First-principles data

HSE06 on r2SCAN geometries run on a-InGaZnO (In:Ga:Zn = 1:3:2), O atom (bonded to 2 Ga and 1 Zn; 3.74 Å from the defect) at an O vacancy (charge +2; the missing O was bonded to 1 Ga and 2 Zn; nearest metals Zn at 2.4 Å, Zn at 2.6 Å, Ga at 2.8 Å, Ga at 3.4 Å and Ga at 3.4 Å) (remark: such values missed their lab check; a learned potential made the glass) finished: ¹⁷O NMR quadrupolar coupling parameter C_Q = 6.66 MHz
r2SCAN meta-GGA run on amorphous In-Ga-Zn oxide (In:Ga:Zn = 3:1:2), O atom (bonded to 1 In and 3 Zn at 1.97 to 2.14 Å), defect-free, quenched sample 7 (remark: such values missed their lab check; a learned potential made the glass; the sign means little, as η is near 1) finished: ¹⁷O NMR quadrupolar coupling parameter C_Q = 2.12 MHz, quadrupolar asymmetry parameter ηQ = 0.90
LAK on r2SCAN geometries run on amorphous In-Zn-O with In:Zn = 1:2, O atom (bonded to 3 In and 1 Zn; 3.30 Å from the defect) at an O vacancy holding two H (charge +2; as one H on metal and a hydroxyl; the missing O was bonded to 2 In and 2 Zn; nearest metals Zn at 1.9 Å, In at 2.0 Å, In at 2.3 Å, Zn at 3.0 Å and Zn at 3.5 Å) (remark: such values missed their lab check; a learned potential made the glass) finished: ¹⁷O NMR quadrupolar coupling parameter C_Q = 2.34 MHz
r2SCAN with semicore states run on amorphous In-Ga-O with In:Ga = 2:1, O atom (bonded to 4 In at 2.08 to 2.42 Å), defect-free quenched configuration #1 (remark: such values missed their lab check; a learned potential made the glass) finished: ¹⁷O NMR quadrupolar coupling parameter C_Q = 2.92 MHz
LAK on r2SCAN geometries run on non-crystalline InGaZnO₄, O atom (bonded to 2 In and 1 Ga; 2.60 Å from the defect) at an O vacancy holding one H (charge -1; as H on metal; the missing O was bonded to 3 In and 1 Zn; nearest metals In at 2.1 Å, Zn at 2.3 Å, In at 2.5 Å, In at 2.8 Å and Ga at 3.0 Å) (remark: such values missed their lab check; a learned potential made the glass; it may ionize in a larger cell; metals trap two of the electrons, and in HSE06 such forms are almost never as stable as charge +1; includes a lasting rearrangement of the glass) finished: ¹⁷O NMR quadrupolar coupling parameter C_Q = 5.74 MHz
HSE06 on r2SCAN geometries run on amorphous In-Ga-Zn oxide (In:Ga:Zn = 2:1:3), O atom (bonded to 2 In, 1 Ga and 1 Zn; to 2 In and 1 Ga without the defect; 3.66 Å from the defect) at an O vacancy holding one H (charge -1; as H on metal; the missing O was bonded to 2 In and 2 Zn; nearest metals Zn at 1.9 Å, In at 1.9 Å, Zn at 2.3 Å, In at 2.6 Å and Zn at 3.7 Å) (remark: such values missed their lab check; a learned potential made the glass; it may ionize in a larger cell; metals trap two of the electrons, and in HSE06 such forms are almost never as stable as charge +1) finished: ¹⁷O NMR quadrupolar coupling parameter C_Q = -2.94 MHz
r2SCAN meta-GGA run on a-InGaZnO (In:Ga:Zn = 2:1:1), O atom (bonded to 1 Ga and 3 Zn; 3.44 Å from the defect) at interstitial H (charge -1; as a hydroxyl; nearest metals Ga at 2.4 Å, In at 2.7 Å, In at 2.9 Å, Zn at 2.9 Å and In at 3.1 Å) (remark: such values missed their lab check; a learned potential made the glass; the structure isn't a minimum in HSE06; it may ionize in a larger cell; metals trap two of the electrons, and in HSE06 such forms are almost never as stable as charge +1; includes a lasting rearrangement of the glass) finished: ¹⁷O NMR quadrupolar coupling parameter C_Q = 4.83 MHz, quadrupolar asymmetry parameter ηQ = 0.09
r2SCAN meta-GGA run on amorphous In-Zn oxide (In:Zn = 5:1), O atom (bonded to 3 In and 1 Zn; 2.82 Å from the defect) at an O vacancy holding one H (charge +1; as H on metal; the missing O was bonded to 3 In; nearest metals In at 2.1 Å, In at 2.3 Å, In at 2.5 Å, In at 3.1 Å and In at 3.2 Å) (remark: such values missed their lab check; a learned potential made the glass; the sign means little, as η is near 1) finished: ¹⁷O NMR quadrupolar coupling parameter C_Q = -2.33 MHz, quadrupolar asymmetry parameter ηQ = 0.93
LAK on r2SCAN geometries run on amorphous Ga-Zn-O with Ga:Zn = 1:1, O atom (bonded to 4 Zn; 3.02 Å from the defect) at interstitial H (charge +1; as a hydroxyl; nearest metals Zn at 2.4 Å, Zn at 2.4 Å, Zn at 2.5 Å, Ga at 2.6 Å and Ga at 2.7 Å) (remark: such values missed their lab check; a learned potential made the glass; includes a lasting rearrangement of the glass) finished: ¹⁷O NMR quadrupolar coupling parameter C_Q = -0.92 MHz
HSE06 on r2SCAN geometries run on a-InGaZnO (In:Ga:Zn = 1:1:2), O atom (bonded to 1 Ga and 2 Zn; 3.76 Å from the defect) at interstitial H (charge -1; as a hydroxyl; nearest metals Zn at 2.4 Å, Ga at 2.6 Å, Ga at 2.7 Å, Zn at 3.0 Å and Ga at 3.0 Å) (remark: such values missed their lab check; a learned potential made the glass; metals trap two of the electrons, and in HSE06 such forms are almost never as stable as charge +1) finished: ¹⁷O NMR quadrupolar coupling parameter C_Q = 4.95 MHz
r2SCAN with semicore states run on amorphous In-Ga-Zn oxide (In:Ga:Zn = 3:1:1), O atom (bonded to 2 In and 2 Zn at 2.00 to 2.21 Å), defect-free, quenched sample 2 (remark: such values missed their lab check; a learned potential made the glass; the sign means little, as η is near 1) finished: ¹⁷O NMR quadrupolar coupling parameter C_Q = -2.13 MHz
r2SCAN meta-GGA run on non-crystalline In₂O₃, O atom (bonded to 4 In; 2.78 Å from the defect) at an O vacancy (charge +2; the missing O was bonded to 4 In; nearest metals In at 2.2 Å, In at 2.5 Å, In at 2.9 Å, In at 3.0 Å and In at 3.6 Å) (remark: such values missed their lab check; a learned potential made the glass; the sign means little, as η is near 1) finished: ¹⁷O NMR quadrupolar coupling parameter C_Q = 2.62 MHz, quadrupolar asymmetry parameter ηQ = 0.95
HSE06 on r2SCAN geometries run on a-InGaZnO (In:Ga:Zn = 4:2:3), O atom (bonded to 2 In and 2 Zn; 2.73 Å from the defect) at interstitial H (charge -1; as H on metal; nearest metals Zn at 1.6 Å, In at 1.9 Å, In at 2.4 Å, In at 3.1 Å and In at 3.2 Å) (remark: such values missed their lab check; a learned potential made the glass; usually not the lowest form at this charge; includes a lasting rearrangement of the glass) finished: ¹⁷O NMR quadrupolar coupling parameter C_Q = 3.03 MHz
LAK on r2SCAN geometries run on amorphous In-Ga-Zn oxide (In:Ga:Zn = 3:2:1), O atom (bonded to 3 In; 3.57 Å from the defect) at an O vacancy holding two H (charge +2; as one H on metal and a hydroxyl; the missing O was bonded to 2 In, 1 Ga and 1 Zn; nearest metals Ga at 1.9 Å, Zn at 2.4 Å, In at 2.7 Å, In at 3.0 Å and In at 3.7 Å) (remark: such values missed their lab check; a learned potential made the glass) finished: ¹⁷O NMR quadrupolar coupling parameter C_Q = 3.96 MHz
LAK on r2SCAN geometries run on amorphous In-Zn oxide (In:Zn = 1:1), O atom (bonded to 2 In and 2 Zn; 2.33 Å from the defect) at interstitial H (charge +1; as a hydroxyl; nearest metals Zn at 2.5 Å, In at 2.6 Å, In at 2.6 Å, Zn at 2.6 Å and Zn at 2.9 Å) (remark: such values missed their lab check; a learned potential made the glass; includes a lasting rearrangement of the glass) finished: ¹⁷O NMR quadrupolar coupling parameter C_Q = 2.44 MHz
LAK on r2SCAN geometries run on a-InGaZnO (In:Ga:Zn = 4:1:1), O atom (bonded to 2 In and 1 Ga; 3.56 Å from the defect) at an O vacancy holding one H (charge +1; as H on metal; the missing O was bonded to 2 In and 1 Ga; nearest metals In at 2.0 Å, In at 2.2 Å, Ga at 2.9 Å, In at 3.3 Å and In at 3.9 Å) (remark: such values missed their lab check; a learned potential made the glass; includes a lasting rearrangement of the glass) finished: ¹⁷O NMR quadrupolar coupling parameter C_Q = 4.37 MHz
LAK on r2SCAN geometries run on amorphous Ga-Zn-O with Ga:Zn = 1:5, O atom (bonded to 1 Ga and 2 Zn; 3.12 Å from the defect) at an O vacancy (charge 0; the missing O was bonded to 1 Ga and 3 Zn; nearest metals Zn at 1.3 Å, Zn at 1.6 Å, Zn at 1.8 Å, Ga at 2.3 Å and Zn at 3.3 Å) (remark: such values missed their lab check; a learned potential made the glass) finished: ¹⁷O NMR quadrupolar coupling parameter C_Q = 3.36 MHz
r2SCAN with semicore states run on a-InGaZnO (In:Ga:Zn = 10:1:1), O atom (bonded to 3 In and 1 Zn at 2.06 to 2.22 Å), defect-free quenched configuration #4 (remark: such values missed their lab check; a learned potential made the glass) finished: ¹⁷O NMR quadrupolar coupling parameter C_Q = -2.26 MHz
r2SCAN meta-GGA run on a-InGaZnO (In:Ga:Zn = 1:2:1), O atom (bonded to 2 In, 1 Ga and 1 Zn; 2.93 Å from the defect) at an O vacancy (charge 0; the missing O was bonded to 1 In, 1 Ga and 1 Zn; nearest metals Ga at 1.6 Å, Zn at 1.8 Å, In at 2.0 Å, Zn at 3.4 Å and Ga at 3.5 Å) (remark: such values missed their lab check; a learned potential made the glass) finished: ¹⁷O NMR quadrupolar coupling parameter C_Q = -2.60 MHz, quadrupolar asymmetry parameter ηQ = 0.67
r2SCAN meta-GGA run on a-InGaZnO (In:Ga:Zn = 1:3:6), O atom (bonded to 2 Ga and 2 Zn at 1.83 to 2.21 Å), defect-free quenched configuration #2 (remark: such values missed their lab check; a learned potential made the glass) finished: ¹⁷O NMR quadrupolar coupling parameter C_Q = -3.05 MHz, quadrupolar asymmetry parameter ηQ = 0.71
LAK on r2SCAN geometries run on amorphous In-Ga-Zn oxide (In:Ga:Zn = 2:1:2), O atom (bonded to 2 In and 2 Zn; 3.27 Å from the defect) at interstitial H (charge -1; as H on metal; nearest metals Zn at 1.6 Å, Ga at 1.8 Å, In at 3.0 Å, Zn at 3.5 Å and In at 3.5 Å) (remark: such values missed their lab check; a learned potential made the glass; usually not the lowest form at this charge; includes a lasting rearrangement of the glass) finished: ¹⁷O NMR quadrupolar coupling parameter C_Q = -1.06 MHz
r2SCAN meta-GGA run on amorphous Ga-Zn oxide (Ga:Zn = 1:2), O atom (bonded to 1 Ga and 3 Zn; 2.92 Å from the defect) at an O vacancy (charge 0; the missing O was bonded to 4 Zn; nearest metals Zn at 1.5 Å, Zn at 1.5 Å, Zn at 1.8 Å, Ga at 2.9 Å and Zn at 3.0 Å) (remark: such values missed their lab check; a learned potential made the glass) finished: ¹⁷O NMR quadrupolar coupling parameter C_Q = 2.66 MHz, quadrupolar asymmetry parameter ηQ = 0.39
HSE06 on r2SCAN geometries run on amorphous In-Zn-O with In:Zn = 1:5, O atom (bonded to 1 In and 3 Zn; 3.88 Å from the defect) at interstitial H (charge +1; as a hydroxyl; nearest metals Zn at 2.4 Å, Zn at 2.4 Å, Zn at 2.6 Å, Zn at 2.7 Å and Zn at 2.7 Å) (remark: such values missed their lab check; a learned potential made the glass) finished: ¹⁷O NMR quadrupolar coupling parameter C_Q = -3.13 MHz
HSE06 on r2SCAN geometries run on a-InGaZnO (In:Ga:Zn = 2:2:1), O atom (bonded to 2 In, 1 Ga and 1 Zn; 2.66 Å from the defect) at interstitial H (charge -1; as H on metal; nearest metals In at 1.7 Å, Ga at 2.5 Å, Ga at 2.6 Å, Ga at 3.3 Å and Ga at 3.3 Å) (remark: such values missed their lab check; a learned potential made the glass; the structure isn't a minimum in HSE06; usually not the lowest form at this charge) finished: ¹⁷O NMR quadrupolar coupling parameter C_Q = -2.41 MHz
HSE06 on r2SCAN geometries run on amorphous In-Zn-O with In:Zn = 2:1, O atom (bonded to 2 In and 2 Zn; 2.99 Å from the defect) at interstitial H (charge -1; as a hydroxyl; nearest metals In at 2.6 Å, Zn at 2.7 Å, In at 2.7 Å, In at 2.7 Å and Zn at 2.8 Å) (remark: such values missed their lab check; a learned potential made the glass; it may ionize in a larger cell; metals trap two of the electrons, and in HSE06 such forms are almost never as stable as charge +1) finished: ¹⁷O NMR quadrupolar coupling parameter C_Q = -2.19 MHz
r2SCAN meta-GGA run on non-crystalline Ga₂O₃, O atom (bonded to 3 Ga; 2.37 Å from the defect) at an O vacancy (charge +2; the missing O was bonded to 3 Ga; nearest metals Ga at 2.0 Å, Ga at 2.1 Å, Ga at 2.7 Å, Ga at 3.0 Å and Ga at 3.0 Å) (remark: such values missed their lab check; a learned potential made the glass) finished: ¹⁷O NMR quadrupolar coupling parameter C_Q = 5.59 MHz, quadrupolar asymmetry parameter ηQ = 0.32